DFT results

LDA run on Ca2Ir2In (P4/mbm) (remark: doubtful: it includes the strain energy of another functional's geometry) finished: E_f = -0.38 eV atom⁻¹
rev-vdW-DF2 run on NbPo2H (R3m), sheet, 1 layer finished: E_f = -0.17 eV atom⁻¹